Calculated properties

| Formula | Case | Functional | Atomic-sphere magnetic moment of the SiH2 group at t = 8.63 fs [μ_B] | Atomic-sphere magnetic moment of the SiH2 group at t = 18.73 fs [μ_B] | Atomic-sphere magnetic moment of the SiH2 group at t = 31.42 fs [μ_B] | Atomic-sphere magnetic moment of the SiH2 group at t = 48.87 fs [μ_B] | Atomic-sphere magnetic moment of the SiH2 group at t = 75.27 fs [μ_B] | Atomic-sphere magnetic moment of the SiH2 group at t = 106.07 fs [μ_B] |
|---|---|---|---|---|---|---|---|---|
| clean Si(100)-p(2×2) buckled-dimer surface after addition of 5.1 HBr per nm² | recoil ejection of SiH2 from the surface, single trajectory, recoil energy 6.18 eV, whole SiH2 group kicked along the outward surface normal, 2 Si–Si bonds to the surface, group's Si atom 2.05 Å below the topmost atom, 1.18 nm² cell, 0 K | r²SCAN molecular dynamics | 0.00 | 0.00 | 0.00 | 0.01 | 0.01 | 0.00 |